Simulation summary

formula	symmetry	system	functional	remark	atomic volume [Å3/atom]
NaLi2BiI6	R3, no. 146	-	DFT-r2SCAN	-	36.1
Ba3Zr2PbO9	P-3m1	-	DFT-r2SCAN	-	15.1
ZrPtSSe3	Pm, no. 6	-	r²SCAN+D3(BJ)	-	22.4
Sn5Si2C	P3m1, no. 156	-	DFT-HSE06	-	26.0
Cu3VS3Se	R3m, no. 160	[11-20] axis strained uniaxially by +1.5%	PET-OMat-S (machine-learned potential)	-	20.5
AgCuCdSiS4	I-4, no. 82	-	DFT-HSE06	-	20.9
Ti6ReMoNi4	I4/mmm, no. 139	-	DFT-HSE06	-	14.0
TaVW2	P2/m, no. 10	-	SG4	-	15.5
K2CoF2Br2	C2/m, no. 12	(001)-plane biaxial strain: +2%	DFT-r2SCAN	-	23.1
NaLiSrSiO4	I-4, no. 82	(001)-plane biaxial strain: -1%	vdW-DF2	-	12.6
Ti3Sn	Pm-3m	+1.6% biaxial strain in the (001) plane	r²SCAN+SOC	-	18.0
Cu2HgO3	R-3m, no. 166	-	DFT (LDA)	-	11.1
ZrSn2S3Se3	P3m1	+0.5% biaxial strain in the (0001) plane	r²SCAN+D3(BJ)	-	24.7
MnPd5	P-62m	-	PET-OMat-S (machine-learned potential)	not the ground state	15.2
NiPt3Al8	Pm-3m, no. 221	-	DFT-r2SCAN	-	16.6
KRb3Cl4F4	Amm2, no. 38	-	DFT-PBEsol	-	23.7